Within DFT (PBEsol), Zr4Rh4Bi3Sb (#215) is found to have a bulk modulus of 141 GPa.
Within PET-MAD-S 1.6 (machine-learned potential), WV2C3 (Cm) is found to have a bulk modulus of 273 GPa.
RbPtO6I (#149) was studied in MACE-MPA-0 (machine-learned potential), where its bulk modulus equals 44 GPa.
Ir4Cu3 (#146) was studied in DFT (PBEsol), where its bulk modulus equals 279 GPa.
Within HISS, ScZnGaAl (#47) is found to have a bulk modulus of 91 GPa.
ordered Sr0.5Ca0.5S3 (#81) was studied in DFT (PBEsol), where its bulk modulus equals 48 GPa.
Within DFT (PBEsol), AgSbF6 (R-3) is found to have a bulk modulus of 4 GPa.
Within DFT (PBEsol), MgTiIrAl (#216) is found to have a bulk modulus of 159 GPa.
Within PET-OMAD-S (machine-learned potential), ordered GeS0.6Se0.4 (#12) is found to have a bulk modulus of 67 GPa.
Within DFT (PBEsol), Ta4Nb3W (#123) is found to have a bulk modulus of 210 GPa.
Within DFT (PBEsol), K2PbSeTe (P21/m) is found to have a bulk modulus of 14 GPa.
NiPd3Zn4As4 (#215) was studied in MACE-MPA-0 (machine-learned potential), where its bulk modulus equals 97 GPa.
Zr4N3 (#166) was studied in PET-MAD-S 1.6 (machine-learned potential) (remark: doubtful: the cell is unstable against strain in DFT), where its bulk modulus equals 164 GPa.
Within HSEsol, AlRuAs (#129) is found to have a bulk modulus of 163 GPa.
Al4P3N (#221) was studied in PET-OMat-S (machine-learned potential), where its bulk modulus equals 122 GPa.
Within HSE06 hybrid DFT, TiCr2SiC4 (P3m1) is found to have a bulk modulus of 217 GPa.
Within PET-OMAD-S (machine-learned potential), CuGaSn (#216) is found to have a bulk modulus of 73 GPa.
MnCo3Ni (#8) was studied in DFT (PBEsol) (remark: doubtful: the run may have ended in a false, metastable or unconverged electronic or spin state), where its bulk modulus equals 240 GPa.
Within HSE03, NaCuS (P63/mmc) is found to have a bulk modulus of 48 GPa.
CaLaPt4 (#71) was studied in PET-OMat-S (machine-learned potential), where its bulk modulus equals 98 GPa.
Within DFT (PBEsol), LaYMo2B2N2 (P4mm) is found to have a bulk modulus of 186 GPa.
GaAsO4 (gallium orthoarsenate) (#82) was studied in PET-OMat-S (machine-learned potential), where its bulk modulus equals 24 GPa.
ZrNbS3Te (#156) was studied in rVV10, where its bulk modulus equals 36 GPa.
ordered Sc0.875In0.125N (#139) was studied in DFT (PBEsol), where its bulk modulus equals 208 GPa.
Within DFT (PBEsol), NaLuPoTe (#166) (2 + 2 superlattice) is found to have a bulk modulus of 31 GPa.
HfZrSnS6 (Cm) was studied in HSE06+D3(BJ), where its bulk modulus equals 44 GPa.
In2Br4ICl (#8) was studied in rVV10, where its bulk modulus equals 17 GPa.
Within LDA+U, CdSnSeO6 (P312) is found to have a bulk modulus of 140 GPa.
VSCl (#12) was studied in rVV10, where its bulk modulus equals 39 GPa.
MoGaSb (#107) was studied in DFT (PBEsol), where its bulk modulus equals 154 GPa.
Within PET-OMAD-S (machine-learned potential), Al4BiAsSb2 (#160) is found to have a bulk modulus of 51 GPa.
Within DFT (PBEsol), Al6PAs5 (C222) is found to have a bulk modulus of 75 GPa.